ordered Sn0.5Si0.5O2 (space group Pmn21) by PBE => formation energy from the elements -1.99 eV atom⁻¹
ordered KMgSb0.5As0.5 (space group Imma) by PBEsol => formation energy from the elements -0.63 eV atom⁻¹
potassium bismuth oxide (KBiO3) (space group R-3c) by MACE-MPA-0 (machine-learned potential) => formation energy from the elements -1.25 eV atom⁻¹
Au3Pd2Sb2Si3 (space group P2/m) by PBEsol => formation energy from the elements -0.06 eV atom⁻¹
ordered Sn2SbBr0.75Cl0.25 (space group R-3m) by SCAN (remark: doubtful: it includes the strain energy of another functional's geometry) => formation energy from the elements -0.26 eV atom⁻¹
IrCoAl2 intermetallic (space group P4/mmm) by MACE-MPA-0 (machine-learned potential) => formation energy from the elements -0.77 eV atom⁻¹
As3Ca4Cd4Cl4P (space group P-6m2) by PBE+D4 => formation energy from the elements -1.10 eV atom⁻¹
TiNbRu4Al2 intermetallic (space group R-3m) by r2SCAN (remark: doubtful: it includes the strain energy of another functional's geometry) => formation energy from the elements -0.80 eV atom⁻¹
Ge2TeSe, sheet by PW91 (remark: doubtful: it includes the strain energy of another functional's geometry) => formation energy from the elements -0.11 eV atom⁻¹
Mg4TeSSe2 (space group I-42m) by PBE+D3(BJ) => formation energy from the elements -1.18 eV atom⁻¹
Mg4S3Te (space group Amm2) by LDA => formation energy from the elements -1.23 eV atom⁻¹
B2 TiZn (space group Pm-3m) by PET-MAD-S 1.6 (machine-learned potential) => formation energy from the elements -0.23 eV atom⁻¹